Cs4FeSe4 (space group P42/nmc, No. 137) / r2SCAN+rVV10 / ΔE_hull 77 meV per atom / atomisation energy per atom 3.19 eV/atom / mass density 4.23 g cm⁻³